Task: estimate the HSE06-D3(BJ)//r2SCAN+rVV10 with a CCSD(T) cluster correction result for the etch step (*O)3SiF + HF(g) + HF(g) → (*O)2SiF2 + *OH + HF(g) (HF breaking the Si-O back bond, with a second HF as the proton's relay; once the site has reacted with 1 HF) on bare α-quartz SiO2(0001), closed by siloxane bridges (1.44 nm² cell) (remark: not checked against measurements; a better way to the gas may need less).
Answer: desorption energy of the gas-phase product 0.28 eV

Task: estimate the HSE06-D3(BJ)//r2SCAN+rVV10 result for the etch step (*Si)3SiH + Br(g) → (*Si)3Si• + HBr(g) (Br• taking H) on Si(111), with one H on each top Si atom (1.15 nm² cell) (remark: not checked against measurements; the product is barely a minimum).
Answer: desorption energy of the gas-phase product 0.31 eV